According to r2SCAN meta-GGA, Nb3C2 (space group No. 194) has an energy of formation of -0.5 eV/atom.
At the r2SCAN meta-GGA level, B27 titanium monosilicide shows a density of states within about 0.2 eV of the Fermi level of 0.278 states/eV per atom.